Simulation summary

alpha-tantalum hemicarbide [P-3m1], +3.6% shear strain between [11-20] and [1-100] | r2SCAN | ⟨dNN⟩ 2.167 angstrom | minimum distance from C to its nearest neighbors 2.167 angstrom | longest C bond length in the first coordination shell 2.213 angstrom
AlSb [P42/mnm] | r2SCAN (remark: doubtful: two programs disagree under PBEsol) | Tr(κL)/3 at 300 K with zero isotopic mass variance 20.05 W/mK
hexagonal Mo5WH6 [P-62m] | MACE-MPA-0 (machine-learned potential) | average volume per atom 8.7 Å³ per atom
La7Zn [Fm-3m] | SevenNet-0 (machine-learned potential) | lowest zone-center optical phonon frequency (negative if imaginary) -56.77 cm⁻¹
orthorhombic Ca2Au [Cmce] | PBEsol (remark: without LO-TO splitting) | highest phonon wavenumber at q = 0 (without LO–TO splitting) 178 cm⁻¹
orthorhombic Fr2CdTe2 [Ibam] | r2SCAN | average volume per atom 48.3 Å³ per atom
trigonal Sn3Se4Te2 [P3m1] | HSE06+D3(BJ) | average volume per atom 26.4 Å³ per atom
rhombohedral SbInS3 [R3c] | r2SCAN | harmonic mean of the directional hole effective masses 0.766 m_e | elastic modulus C11 56.02 GPa | elastic modulus C12 37.83 GPa | elastic modulus C13 12.44 GPa | elastic modulus C33 41.69 GPa
monoclinic Sc2SnSe3S [Cm] | r2SCAN | average distance between Se and its 4 nearest neighbours 2.803 angstrom | average distance between S and its 4 nearest neighbours 2.652 angstrom
Nb2Si [P-62m] | PBEsol | enthalpy of formation -0.55 eV atom⁻¹
trigonal Be6S5O [P31m] | r2SCAN (remark: without LO-TO splitting) | highest phonon wavenumber at q = 0 (without LO–TO splitting) 672 cm⁻¹
tetragonal LiBeAs [P4/nmm], -1.5% biaxial strain in the (100) plane | LDA | E_strained − E_unstrained 3.231 meV/atom | average in-plane stress (tensile positive) -2.533 GPa
monoclinic CoPt2Ni [P2/m], +2.4% biaxial strain in the (001) plane | PBEsol | magnetic moment per atom 0.80 μ_B/atom
tetragonal MgAl2Se4 [I-42m] | PET-OMAD-S (machine-learned potential) | G_VRH 18.38 GPa | modulus of elasticity (Hill average) 47.51 GPa | elastic modulus C11 59.00 GPa | elastic modulus C12 44.47 GPa | elastic modulus C13 23.99 GPa | elastic modulus C33 49.47 GPa
hexagonal Ti4AlGeN2 [P-6m2] | LDA | computed band gap Eg 0.00 eV
tetragonal In2GeTe [I-42d], +0.8% biaxial strain in the (001) plane | r2SCAN (remark: without LO-TO splitting) | highest phonon wavenumber at q = 0 (without LO–TO splitting) 240 cm⁻¹